Relaxed structures from a DFT study of the reaction N2H4(g) → NH2* + NH2* (dissociative adsorption; NH2 goes to the Al adatom and NH2 to the Al rest atom) at an adatom and the nearest rest atom (bare Al and bare Al) on clean AlN(0001)-2×2 with Al adatoms

They can include metastable forms and reference structures, such as a clean host or a free molecule. Learned potentials proposed many of the starting structures, and made any amorphous part.

A slab (Al51B3F9H13N50), relaxed in r2SCAN+rVV10 with the first 45 atoms held:
126
Lattice="10.7519 0 0 -5.3759 9.3114 0 0 0 27.5" pbc="T T F"
F 3.006 1.156 6
F 8.248 2.026 6
F -0.502 3.026 6
F -2.37 4.259 6
F 2.872 5.129 6
F 4.874 6.13 6
F 3.006 7.363 6
F -2.504 8.233 6
F -0.502 9.234 6
B 3.584 0 6.457
B -1.792 3.104 6.457
B 3.584 6.208 6.457
H 8.96 0 6.987
H 0.896 1.552 6.987
H 6.272 1.552 6.987
H 3.584 3.104 6.987
H 0.896 4.656 6.987
H 6.272 4.656 6.987
H -1.792 6.208 6.987
H -4.48 7.76 6.987
H 0.896 7.76 6.987
N 3.584 0 7.997
N 8.96 0 7.997
N 0.896 1.552 7.997
N 6.272 1.552 7.997
N -1.792 3.104 7.997
N 3.584 3.104 7.997
N 0.896 4.656 7.997
N 6.272 4.656 7.997
N -1.792 6.208 7.997
N 3.584 6.208 7.997
N -4.48 7.76 7.997
N 0.896 7.76 7.997
Al 1.792 0 8.585
Al 7.168 0 8.585
Al -0.896 1.552 8.585
Al 4.48 1.552 8.585
Al 1.792 3.104 8.585
Al 7.168 3.104 8.585
Al -0.896 4.656 8.585
Al 4.48 4.656 8.585
Al -3.584 6.208 8.585
Al 1.792 6.208 8.585
Al -0.896 7.76 8.585
Al 4.48 7.76 8.585
N 1.783 0.002 10.468
N 7.169 0.003 10.461
N -0.89 1.546 10.466
N 4.484 1.56 10.472
N 1.794 3.104 10.471
N 7.157 3.108 10.477
N 4.486 4.648 10.481
N -0.892 4.658 10.468
N 1.788 6.211 10.464
N 7.161 6.203 10.464
N -0.89 7.754 10.466
N 4.482 7.763 10.472
Al 3.583 -0.001 11.07
Al 8.964 0.003 11.089
Al 0.891 1.548 11.098
Al 6.272 1.553 11.096
Al 3.589 3.101 11.101
Al 8.959 3.098 11.074
Al 0.898 4.668 11.088
Al 6.269 4.654 11.115
Al -1.792 6.206 11.075
Al 3.579 6.205 11.082
Al -4.48 7.763 11.088
Al 0.9 7.759 11.092
N -1.8 6.202 12.938
N 8.969 0.005 12.959
N 0.89 1.553 12.984
N 6.273 1.55 12.974
N 3.585 3.097 12.992
N 8.954 3.091 12.962
N 0.898 4.678 12.96
N 6.267 4.658 13.025
N 3.577 6.2 12.976
N -4.472 7.764 12.962
N 0.905 7.765 12.963
N -1.793 9.308 12.954
Al 4.488 1.526 13.588
Al 9.847 1.549 13.61
Al 1.772 3.123 13.558
Al 7.177 3.082 13.601
Al -0.902 4.655 13.554
Al 4.456 4.659 13.603
Al -3.567 6.233 13.581
Al 1.786 6.231 13.631
Al -0.89 7.746 13.56
Al 4.482 7.761 13.569
Al -3.577 9.309 13.591
Al 1.805 9.308 13.593
N 7.208 0.029 15.444
N 1.771 3.138 15.425
N -0.908 4.649 15.395
N -0.911 7.723 15.408
N 4.494 7.752 15.41
N 1.799 0.012 15.488
N 4.475 1.525 15.486
N -0.888 1.559 15.52
N 7.162 3.104 15.517
N -3.573 6.234 15.479
N 1.786 6.248 15.529
N 4.459 4.621 15.552
Al 6.288 4.685 15.913
Al 0.914 1.579 16.033
Al 3.535 3.048 15.997
Al 0.864 4.701 16.096
Al -1.766 6.205 16.124
Al -1.779 9.232 16.099
Al 3.588 9.292 16.133
Al 6.294 1.529 16.173
Al -1.779 3.122 16.173
Al 3.571 6.248 16.177
Al -4.488 7.773 16.153
Al 0.858 7.841 16.239
N 1.726 1.794 17.903
N 2.886 2.714 17.911
Al -0.9 4.695 17.96
Al 4.502 7.771 17.977
Al 5.238 0.155 18.111
H 2.124 0.881 18.208
H 2.569 3.584 18.356
H 3.633 2.246 18.472
H 1.045 2.13 18.589

A slab (Al51B3F9H13N50), relaxed in r2SCAN+rVV10 with the first 45 atoms held:
126
Lattice="10.7519 0 0 -5.3759 9.3114 0 0 0 27.5" pbc="T T F"
F 3.006 1.156 6
F 8.248 2.026 6
F -0.502 3.026 6
F -2.37 4.259 6
F 2.872 5.129 6
F 4.874 6.13 6
F 3.006 7.363 6
F -2.504 8.233 6
F -0.502 9.234 6
B 3.584 0 6.457
B -1.792 3.104 6.457
B 3.584 6.208 6.457
H 8.96 0 6.987
H 0.896 1.552 6.987
H 6.272 1.552 6.987
H 3.584 3.104 6.987
H 0.896 4.656 6.987
H 6.272 4.656 6.987
H -1.792 6.208 6.987
H -4.48 7.76 6.987
H 0.896 7.76 6.987
N 3.584 0 7.997
N 8.96 0 7.997
N 0.896 1.552 7.997
N 6.272 1.552 7.997
N -1.792 3.104 7.997
N 3.584 3.104 7.997
N 0.896 4.656 7.997
N 6.272 4.656 7.997
N -1.792 6.208 7.997
N 3.584 6.208 7.997
N -4.48 7.76 7.997
N 0.896 7.76 7.997
Al 1.792 0 8.585
Al 7.168 0 8.585
Al -0.896 1.552 8.585
Al 4.48 1.552 8.585
Al 1.792 3.104 8.585
Al 7.168 3.104 8.585
Al -0.896 4.656 8.585
Al 4.48 4.656 8.585
Al -3.584 6.208 8.585
Al 1.792 6.208 8.585
Al -0.896 7.76 8.585
Al 4.48 7.76 8.585
N 1.783 0.002 10.468
N 7.17 0.003 10.461
N -0.89 1.547 10.467
N 4.484 1.56 10.471
N 1.792 3.103 10.47
N 7.157 3.108 10.477
N 4.488 4.649 10.48
N -0.893 4.657 10.469
N 1.788 6.21 10.464
N 7.161 6.202 10.466
N -0.89 7.753 10.465
N 4.484 7.764 10.473
Al 3.583 -0.001 11.069
Al 8.965 0.004 11.089
Al 0.892 1.547 11.1
Al 6.272 1.553 11.094
Al 3.587 3.104 11.096
Al 8.957 3.097 11.077
Al 0.896 4.667 11.088
Al 6.27 4.652 11.119
Al -1.793 6.206 11.077
Al 3.581 6.206 11.08
Al -4.478 7.763 11.09
Al 0.9 7.758 11.089
N -1.8 6.203 12.941
N 8.971 0.006 12.959
N 0.892 1.549 12.988
N 6.272 1.548 12.971
N 3.58 3.106 12.981
N 8.951 3.089 12.968
N 0.896 4.677 12.96
N 6.268 4.653 13.034
N 3.578 6.202 12.973
N -4.467 7.764 12.965
N 0.905 7.764 12.959
N -1.791 9.309 12.95
Al 4.482 1.537 13.577
Al 9.85 1.548 13.615
Al 1.771 3.122 13.557
Al 7.174 3.072 13.615
Al -0.905 4.654 13.555
Al 4.454 4.66 13.601
Al -3.566 6.233 13.586
Al 1.787 6.229 13.623
Al -0.891 7.749 13.556
Al 4.486 7.762 13.568
Al -3.569 9.307 13.603
Al 1.807 9.307 13.583
N 7.209 0.014 15.437
N 1.765 3.139 15.425
N -0.914 4.643 15.397
N -0.899 7.723 15.406
N 4.502 7.751 15.408
N 1.82 0.008 15.501
N -0.886 1.554 15.526
N 4.461 1.552 15.454
N 7.15 3.077 15.541
N -3.569 6.228 15.486
N 1.785 6.25 15.523
N 4.455 4.628 15.552
Al 6.286 4.674 15.9
Al 0.92 1.571 16.037
Al 3.531 3.054 15.988
Al 0.859 4.701 16.089
Al -1.76 6.206 16.127
Al -1.732 9.248 16.133
Al 3.592 9.286 16.135
Al 6.252 1.475 16.187
Al -1.784 3.115 16.177
Al 3.573 6.254 16.176
Al -4.481 7.774 16.156
Al 0.857 7.846 16.183
N 1.736 1.784 17.91
N 2.839 2.77 17.918
Al -0.891 4.694 17.963
Al 4.5 7.773 17.98
H 2.2 0.887 18.175
H 2.412 3.654 18.235
Al 5.151 0.234 18.257
H 1.058 2.052 18.627
H 3.536 2.437 18.606

A slab (Al51B3F9H13N50), relaxed in r2SCAN+rVV10 with the first 45 atoms held:
126
Lattice="10.7519 0 0 -5.3759 9.3114 0 0 0 27.5" pbc="T T F"
F 3.006 1.156 6
F 8.248 2.026 6
F -0.502 3.026 6
F -2.37 4.259 6
F 2.872 5.129 6
F 4.874 6.13 6
F 3.006 7.363 6
F -2.504 8.233 6
F -0.502 9.234 6
B 3.584 0 6.457
B -1.792 3.104 6.457
B 3.584 6.208 6.457
H 8.96 0 6.987
H 0.896 1.552 6.987
H 6.272 1.552 6.987
H 3.584 3.104 6.987
H 0.896 4.656 6.987
H 6.272 4.656 6.987
H -1.792 6.208 6.987
H -4.48 7.76 6.987
H 0.896 7.76 6.987
N 3.584 0 7.997
N 8.96 0 7.997
N 0.896 1.552 7.997
N 6.272 1.552 7.997
N -1.792 3.104 7.997
N 3.584 3.104 7.997
N 0.896 4.656 7.997
N 6.272 4.656 7.997
N -1.792 6.208 7.997
N 3.584 6.208 7.997
N -4.48 7.76 7.997
N 0.896 7.76 7.997
Al 1.792 0 8.585
Al 7.168 0 8.585
Al -0.896 1.552 8.585
Al 4.48 1.552 8.585
Al 1.792 3.104 8.585
Al 7.168 3.104 8.585
Al -0.896 4.656 8.585
Al 4.48 4.656 8.585
Al -3.584 6.208 8.585
Al 1.792 6.208 8.585
Al -0.896 7.76 8.585
Al 4.48 7.76 8.585
N 1.787 0 10.478
N -0.89 1.544 10.466
N 4.484 1.558 10.472
N 1.791 3.102 10.462
N 7.161 3.1 10.467
N 4.486 4.648 10.466
N -0.894 4.666 10.472
N -3.581 6.205 10.457
N 1.777 6.213 10.471
N -0.89 7.755 10.481
N 4.485 7.771 10.468
N 1.789 9.307 10.47
Al 3.587 0.003 11.082
Al 8.96 0.006 11.093
Al 0.891 1.552 11.098
Al 6.272 1.554 11.095
Al -1.79 3.101 11.069
Al 3.585 3.105 11.09
Al 0.896 4.655 11.088
Al 6.276 4.653 11.091
Al -1.795 6.21 11.101
Al 3.582 6.209 11.055
Al 0.893 7.759 11.115
Al 6.274 7.751 11.088
N -1.781 3.099 12.947
N 3.578 6.213 12.926
N 3.587 0.007 12.983
N 8.952 0.013 12.972
N 0.89 1.553 12.984
N 6.273 1.551 12.973
N 3.582 3.106 12.964
N 0.905 4.649 12.961
N 6.281 4.652 12.962
N -1.8 6.215 12.986
N 6.275 7.735 12.961
N 0.891 7.759 13.025
Al 7.176 0.021 13.606
Al 4.489 1.574 13.589
Al 9.847 1.558 13.611
Al 1.797 3.106 13.597
Al 7.184 3.107 13.585
Al -0.894 4.651 13.568
Al 4.485 4.672 13.558
Al 1.811 6.182 13.575
Al 7.16 6.183 13.637
Al -0.92 7.76 13.603
Al 4.474 7.756 13.552
Al -3.601 9.292 13.554
N 7.211 3.073 15.437
N -0.882 4.662 15.41
N 4.464 4.695 15.405
N 4.468 7.765 15.393
N -3.604 9.277 15.423
N -0.888 1.545 15.521
N 4.475 1.577 15.487
N 1.799 3.091 15.492
N 1.803 6.18 15.475
N 7.16 6.164 15.533
N 1.786 9.31 15.52
N -0.917 7.794 15.553
Al 0.913 7.728 15.912
Al 3.535 0.055 16.001
Al 0.914 1.523 16.035
Al -1.788 3.123 16.131
Al 3.599 3.185 16.097
Al 3.61 6.211 16.122
Al 6.24 7.714 16.095
Al 6.296 1.576 16.172
Al 0.887 4.642 16.153
Al 6.231 4.566 16.238
Al -1.805 6.166 16.176
Al 3.598 9.293 16.173
N 2.876 0.374 17.914
N 1.735 1.316 17.904
Al -0.876 4.644 17.978
Al 4.476 7.72 17.961
Al 5.23 2.931 18.111
H 2.163 2.226 18.184
H -2.847 8.811 18.33
H 3.62 0.811 18.499
H 1.061 1.014 18.61

A slab (Al51B3F9H13N50), relaxed in r2SCAN+rVV10 with the first 45 atoms held:
126
Lattice="10.7519 0 0 -5.3759 9.3114 0 0 0 27.5" pbc="T T F"
F 3.006 1.156 6
F 8.248 2.026 6
F -0.502 3.026 6
F -2.37 4.259 6
F 2.872 5.129 6
F 4.874 6.13 6
F 3.006 7.363 6
F -2.504 8.233 6
F -0.502 9.234 6
B 3.584 0 6.457
B -1.792 3.104 6.457
B 3.584 6.208 6.457
H 8.96 0 6.987
H 0.896 1.552 6.987
H 6.272 1.552 6.987
H 3.584 3.104 6.987
H 0.896 4.656 6.987
H 6.272 4.656 6.987
H -1.792 6.208 6.987
H -4.48 7.76 6.987
H 0.896 7.76 6.987
N 3.584 0 7.997
N 8.96 0 7.997
N 0.896 1.552 7.997
N 6.272 1.552 7.997
N -1.792 3.104 7.997
N 3.584 3.104 7.997
N 0.896 4.656 7.997
N 6.272 4.656 7.997
N -1.792 6.208 7.997
N 3.584 6.208 7.997
N -4.48 7.76 7.997
N 0.896 7.76 7.997
Al 1.792 0 8.585
Al 7.168 0 8.585
Al -0.896 1.552 8.585
Al 4.48 1.552 8.585
Al 1.792 3.104 8.585
Al 7.168 3.104 8.585
Al -0.896 4.656 8.585
Al 4.48 4.656 8.585
Al -3.584 6.208 8.585
Al 1.792 6.208 8.585
Al -0.896 7.76 8.585
Al 4.48 7.76 8.585
N 1.784 0.001 10.477
N -0.889 1.543 10.467
N 4.483 1.557 10.471
N 1.791 3.102 10.461
N 7.162 3.101 10.467
N 4.485 4.649 10.465
N -0.892 4.665 10.473
N -3.58 6.206 10.457
N 1.777 6.213 10.473
N -0.888 7.754 10.48
N 4.483 7.771 10.469
N 1.789 9.307 10.47
Al 3.585 0 11.076
Al 8.959 0.007 11.096
Al 0.892 1.554 11.101
Al 6.272 1.553 11.094
Al -1.788 3.1 11.069
Al 3.584 3.105 11.088
Al 0.898 4.655 11.091
Al 6.276 4.654 11.088
Al -1.794 6.21 11.1
Al 3.582 6.209 11.057
Al 0.894 7.76 11.119
Al 6.272 7.752 11.088
N -1.78 3.098 12.947
N 3.578 6.212 12.93
N 8.949 0.015 12.978
N 0.893 1.557 12.988
N 6.272 1.553 12.97
N 3.583 3.106 12.96
N 0.909 4.648 12.965
N 6.281 4.654 12.959
N -1.799 6.213 12.983
N 6.272 7.736 12.96
N 0.893 7.763 13.034
N -1.795 9.309 12.97
Al 7.172 0.031 13.62
Al 4.481 1.564 13.577
Al 9.85 1.559 13.614
Al 1.806 3.108 13.61
Al 7.185 3.108 13.576
Al -0.89 4.65 13.568
Al 4.485 4.67 13.556
Al 1.812 6.182 13.581
Al 7.161 6.186 13.627
Al -0.922 7.758 13.6
Al 4.471 7.758 13.555
Al -3.602 9.293 13.552
N 7.21 3.089 15.431
N -0.874 4.662 15.408
N 4.477 4.693 15.406
N 4.461 7.769 15.397
N -3.61 9.276 15.422
N 7.149 0.025 15.543
N -0.885 1.549 15.525
N 4.461 1.55 15.454
N 1.821 3.096 15.506
N 1.807 6.185 15.483
N 7.16 6.165 15.525
N -0.921 7.787 15.551
Al 0.91 7.738 15.902
Al 3.53 0.049 15.989
Al 0.921 1.532 16.036
Al -1.785 3.128 16.133
Al 3.645 3.166 16.135
Al 3.615 6.208 16.127
Al 6.235 7.715 16.089
Al 6.252 1.63 16.185
Al 0.894 4.641 16.157
Al 6.234 4.567 16.18
Al -1.802 6.161 16.175
Al 3.592 9.3 16.176
N 2.841 0.336 17.918
N 1.735 1.319 17.909
Al -0.881 4.639 17.979
Al 4.483 7.723 17.963
H 2.195 2.217 18.178
H -2.96 8.763 18.239
Al 5.162 2.877 18.256
H 3.538 0.673 18.603
H 1.056 1.047 18.624
